DFT results

Compound; Space group; Theory; Result
Na2TaVSe4; P-6m2; r²SCAN; "electrons per atom (filled shells, Ta 5d) 4.0; band centre from the Fermi level (filled shells, Ta 5d) -2.83 eV; electrons per atom (filled shells, V 3d) 3.7; band centre from the Fermi level (filled shells, V 3d) -2.19 eV; electrons per atom (filled shells, Se 4p) 4.7; band centre from the Fermi level (filled shells, Se 4p) -3.84 eV"
C7H7N2O8Pr; P-1; r²SCAN+rVV10; "electrons per atom (filled shells, N 2p) 3.5; band centre from the valence band top (filled shells, N 2p) -3.99 eV; electrons per atom (filled shells, H 1s) 0.5; band centre from the valence band top (filled shells, H 1s) -6.09 eV"